When SbS2 (C2/m) is calculated with rVV10, the V/N is 24.3 Å3/atom.